Calculated properties

Th solute at the Σ7(321)[-111] STGB of fcc Ir, one Ir atom replaced by solute per 0.83 nm² of GB, 0.5 Å from the boundary plane; r2SCAN meta-GGA (remark: this method missed its lab check); energy change on moving the solute from a substitutional site in bulk Ir to the segregation site -1.14 eV